Y2AuCuSi2 (space group P-6m2) by DFT (LDA) → electronic density of states near the Fermi level (within about 0.4 eV) 0.491 states/eV per atom
Ni2HfAs2 (space group P-3m1) by OFR2 → electronic density of states near the Fermi level (within about 0.4 eV) 0.618 states/eV per atom
Ba2AuIn3Al4 (space group P-4m2), neutral N interstitial, 30-atom cell by DFT (r2SCAN) → electronic density of states near the Fermi level (within about 0.4 eV) 0.332 states/eV per atom
GaMn3Hf2 (space group P63/mmc) by PBEsol+DMFT → calculated Eg 0.00 eV
AuTi2 (space group I4/mmm), (001) surface plane, 5.6 Å thick film by HSE03 → calculated Eg 0.00 eV
Cu5Au4Ni (space group P4/mmm), (101) surface plane, 11.0 Å thick film by r2SCAN+rVV10 → surface formation energy 1.81 J m-2
TlInCl6 (space group C2) by HSE06+BSE → ground-state direct-exciton binding energy 1.355 eV, energy of the first bright exciton 2.723 eV
CdSn7O8 (space group Amm2), Bi substituting for Sn (site 5 of 5), 14.3% Bi by HSE06+D3(BJ) → calculated gap between the highest occupied and lowest unoccupied levels 0.000 eV
Zn5AgPt4 (space group P4/mmm), neutral Zn vacancy defect (site 2 of 3), pure-element reservoirs, 40-atom supercell by DFT (r2SCAN) → energy of formation 0.98 eV
Al4TaTi (space group Cmcm), (010) surface plane, 12.2 Å thick film by WC (remark: doubtful) → electronic density of states near the Fermi level (within about 0.2 eV) 0.445 states/eV per atom
In8As7Sb (space group I-42m), neutral Sb antisite on the As site (site 2 of 3), simulation box of 32 atoms by HSE12 → calculated max. energy gap near EF 0.526 eV, calculated gap between the highest occupied and lowest unoccupied levels 0.526 eV
Ti2Bi (space group I4/mmm), (100) surface, 10.2 Å film by DFT (PBEsol) → E_vac − EF 4.07 eV
C15 TaV2 (space group Fd-3m) by HISS → electronic density of states near the Fermi level (within about 0.4 eV) 1.068 states/eV per atom
Ga6RuSr2 (space group P-3), Cd substitutional on Ga, sublattice concentration 1/18 by hybrid DFT (HSE06) → electronic density of states near the Fermi level (within about 0.4 eV) 0.346 states/eV per atom
Ni7Pd (space group Fm-3m), neutral Ni antisite on the Pd site, simulation box of 32 atoms by hybrid DFT (HSE06) (remark: doubtful: the run may have ended in a false, metastable or unconverged electronic or spin state) → electronic density of states near the Fermi level (within about 0.4 eV) 0.330 states/eV per atom, electron spin polarization in an energy window around EF -44.91 %, net spin magnetisation per cell 26.88 μB, largest atomic spin magnetic moment 1.152 μB
Sn2NiLa6 (space group Fm-3m) by hybrid DFT (HSE06) (remark: doubtful: it includes the strain energy of another functional's geometry) → enthalpy of formation -0.49 eV/atom